Calculated properties

When a surface Mo atom (bonded to H and 10 Mo, and to Al of the adsorbate; level with the adsorbate-free surface's top heavy atom; one of 3 alike) beside intact adsorbed AlH3(NMe3) on bare Mo(110) surface (surface coverage 0.89 nm⁻²) is calculated with r2SCAN+rVV10 (remark: at best metastable, as a reacted form is lower), the bond length Mo-H is 1.84 Å, the shortest bond length Mo-Mo is 2.69 Å, the longest bond length Mo-Mo is 3.23 Å and the bond length Mo-Al (to the adsorbate) is 2.58 Å.